DFT results

We ran HSE06 hybrid DFT on InGa3NAs3 [Cm] and found that its calculated band gap is 0.00 eV.